DFT results

Compound	Symmetry	Case	Method	Remark	Result
Y3Ir2AgIn3	P31m	-	mTASK	-	density of states within about 0.4 eV of the Fermi level 0.525 states/eV per atom
Ca4Al3Si	#25	V_Ca (q = 0) (next to 5 Al and 2 Si), 32-atom simulation cell	r²SCAN	-	density of states within about 0.4 eV of the Fermi level 0.558 states/eV per atom
U4B3C5	Pmm2	Sc substituting for U (site 1 of 4), 12.5% Sc	r²SCAN	-	density of states within about 0.4 eV of the Fermi level 1.018 states/eV per atom
Mn2AuS4	Fd-3m	neutral Mn-on-Au antisite, 28-atom cell	HSE	-	density of states within about 0.4 eV of the Fermi level 0.287 states/eV per atom; spin polarisation near the Fermi level 98.68 %; net spin moment of the cell 34 μB; largest spin moment on one atom 4.238 μB
Ru8GeSi7	P4/mmm	-	r²SCAN	-	density of states within about 0.4 eV of the Fermi level 0.151 states/eV per atom
Ti6Rh7Al16	#225	Ni_Rh (site 1 of 2), 1-in-7 replacement	vdW-DF-cx	-	density of states within about 0.4 eV of the Fermi level 0.510 states/eV per atom
Zr5Ru	P4/mmm	neutral Zr vacancy (site 2 of 3), 24-atom cell	r2SCAN-L	-	density of states within about 0.4 eV of the Fermi level 1.177 states/eV per atom
TaIrSi	Pnma	Sb substituting for Si, 1 in 8	HSE	-	density of states within about 0.4 eV of the Fermi level 0.216 states/eV per atom
CrPt2Al4	#12	Si_Al (11-fold site), 1-in-24 replacement	MS-B86bl	-	density of states within about 0.4 eV of the Fermi level 0.187 states/eV per atom; spin polarisation near the Fermi level -0.10 %; largest spin moment on one atom 3.049 μB
Ti4In2CO	#164	B_C, 1-in-4 replacement	mBEEF	-	density of states within about 0.4 eV of the Fermi level 0.584 states/eV per atom
Sc2ZrGa9	#123	Zr_Sc (q = 0), 24-atom simulation cell	GGA-PBEsol	doubtful	density of states within about 0.4 eV of the Fermi level 0.386 states/eV per atom
FeAuZn	P4/nmm	Ni substituting for Fe, 1 in 8	GGA-PBEsol	-	density of states within about 0.4 eV of the Fermi level 0.564 states/eV per atom; spin polarisation near the Fermi level -13.81 %; net spin moment of the cell 14.89 μB; largest spin moment on one atom 2.223 μB
NbWCo6	#187	Pd_Co (site 1 of 2), 1-in-18 replacement	GGA-PBEsol	-	density of states within about 0.4 eV of the Fermi level 0.897 states/eV per atom; spin polarisation near the Fermi level -5.95 %; largest spin moment on one atom 0.297 μB
Sn5Ge9	#44	-	r2SCAN+SOC	-	density of states within about 0.4 eV of the Fermi level 0.068 states/eV per atom
ScAl2Si	#119	V_Sc (q = 0), 36-atom simulation cell	LDA	-	density of states within about 0.4 eV of the Fermi level 0.374 states/eV per atom
Sc8As4S3	C2/m	In substituting for Sc (next to 3 As and 2 S), 12.5% In	LDA	-	density of states within about 0.4 eV of the Fermi level 0.389 states/eV per atom